Computed values

amidinate transfer from Al(Me-amd)I* to the Al/Sc-terminated Al3Sc(111) surface to give AlI* and Me-amd*, Me-amd: N,N'-dimethylacetamidinate | rev-vdW-DF2 (remark: DFT didn't follow the whole path) | length of the breaking Al-N bond in the transition state 1.98 Å | magnitude of the TS imaginary frequency with the slab atoms held fixed 132 cm-1 | Bader charge on the adsorbate in the transition state (net) -0.76 e | ZPE correction to Ea,fwd 0.01 eV
Al(N(CH3)2)Cl2* → AlCl2* + N(CH3)2* on the Al-terminated Al3Ti(110) surface | rev-vdW-DF2 | length of the breaking Al-N bond in the transition state 3.15 Å | magnitude of the TS imaginary frequency with the slab atoms held fixed 110 cm-1 | Bader charge on the adsorbate in the transition state (net) -1.44 e | ZPE correction to Ea,fwd -0.05 eV
reaction Al(N(CH3)2)(hfac)* → Al(hfac)* + N(CH3)2* on Al-terminated θ-CuAl2(001), hfac: hexafluoroacetylacetonate | rev-vdW-DF2 (remark: the barrier may be far too high, as the path may not begin at the reactant's lowest pose) | length of the breaking Al-N bond in the transition state 3.20 Å | magnitude of the TS imaginary frequency with the slab atoms held fixed 59 cm-1 | Bader charge on the adsorbate in the transition state (net) -2.11 e | ZPE correction to Ea,fwd -0.06 eV
dissociation of adsorbed AlH2(N(CH3)2) into adsorbed AlH2 and adsorbed N(CH3)2 on Al-terminated Al3Ta(110) | rev-vdW-DF2 | length of the breaking Al-N bond in the transition state 2.89 Å | magnitude of the TS imaginary frequency with the slab atoms held fixed 183 cm-1 | Bader charge on the adsorbate in the transition state (net) -1.13 e | ZPE correction to Ea,fwd -0.06 eV
the reaction AlH2(N(CH3)2)* → AlH2* + N(CH3)2* on W(110) | rev-vdW-DF2 | length of the breaking Al-N bond in the transition state 2.81 Å | magnitude of the TS imaginary frequency with the slab atoms held fixed 132 cm-1 | Bader charge on the adsorbate in the transition state (net) -0.13 e | ZPE correction to Ea,fwd -0.05 eV
the reaction Al(Me-amd)Cl2* → AlCl2* + Me-amd* on Al/Ir-terminated IrAl(110), Me-amd: N,N'-dimethylacetamidinate | rev-vdW-DF2 | length of the breaking Al-N bond in the transition state 3.23 Å | magnitude of the TS imaginary frequency with the slab atoms held fixed 15 cm-1 | Bader charge on the adsorbate in the transition state (net) -0.07 e | ZPE correction to Ea,fwd -0.03 eV
ligand dissociation step Al[MeC(NiPr)2](C2H5)* → Al(C2H5)* + MeC(NiPr)2* on the Al/Ni-terminated (110) facet of NiAl, iPr-amd: N,N'-diisopropylacetamidinate | rev-vdW-DF2 | length of the breaking Al-N bond in the transition state 2.59 Å | magnitude of the TS imaginary frequency with the slab atoms held fixed 114 cm-1 | Bader charge on the adsorbate in the transition state (net) 0.06 e | ZPE correction to Ea,fwd -0.02 eV
Al(N(CH3)2)* + H* → Al* + HN(CH3)2* on Al/Rh-terminated RhAl(110) | rev-vdW-DF2 (remark: the saddle is only one stage's, and another may be higher; DFT didn't follow the whole path) | length of the breaking Al-N bond in the transition state 1.95 Å | dTS(N-H), forming bond 1.48 Å | magnitude of the TS imaginary frequency with the slab atoms held fixed 1327 cm-1 | Bader charge on the adsorbate in the transition state (net) 0.97 e | ZPE correction to Ea,fwd -0.02 eV